DFT results

formula	symmetry	theory	density of states within about 0.4 eV of the Fermi level [states/eV per atom]
CoIr2Ni5Si8	Pm	PBEsol	0.300